Simulation summary

fluorinated monoclinic HfO2(-111), with 18.3 F per nm², reaction Hf(Me2amd)2* + F* + H(Me2amd)(g) → Hf(Me2amd)3* + HF(g) (Me2amd = N,N'-dimethylacetamidinate) at a top Hf atom (originally bonded to 6 F; already out on the surface, 6.3 Å from its lattice site), in a rebuilt form of the surface, 1.31 nm² cell by HSE06-D3(BJ)//r²SCAN+rVV10 (remark: not checked against measurements; includes a rearrangement of the surface; the surface has many rebuilt forms, and lower ones may exist; the surface is metastable, as it has a lower form) → ΔE_uptake of the ligand 0.51 eV